Simulation summary

Q: What does PET-OMat-S (machine-learned potential) give for Mg3HgTe3Se [R3m]?
A: The shear modulus (VRH average) is 13.21 GPa, the aggregate Young's modulus Y (VRH) is 35.20 GPa, the ω$_{max}$(Γ) of the simulation cell is 278.9 cm^-1, the mixing enthalpy with respect to P$\bar{4}$3m Mg$_3$HgTe$_4$ and P$\bar{4}$3m Mg$_3$HgSe$_4$ is 7.138 meV/atom, the Poisson's ratio (Hill) is 0.332 and the v$_L$ (polycrystal) is 3.377 km s⁻¹.